{"formula": "parallel bilayer of CdI2-type CaCl2 on InSe with its upper layer shifted 5/12 of the cell's long diagonal from AbbA AbC stacking", "case": "sites lettered from the bottom, anions in capitals, strained to a common lattice, AbbA BcA is at 1/3", "xc": "r²SCAN+rVV10", "remark": "not checked against measurements", "E − E(AbbA BcA) [meV per unit cell]": 8.59, "interlayer separation measured between the facing planes of atoms [Å]": 3.176, "potential step ΔV (upper minus lower vacuum) [mV]": 98.7}
{"formula": "parallel bilayer of PtS2 on GaS in AbbA AbC stacking", "case": "bottom-up stacking notation, uppercase anions, strained into a commensurate 1×1 cell", "xc": "rev-vdW-DF2", "remark": "not checked against measurements; sensitive to the choice of valence shells", "E − E(AbbA BcA) [meV per unit cell]": 79.74, "interlayer separation measured between the facing planes of atoms [Å]": 3.684}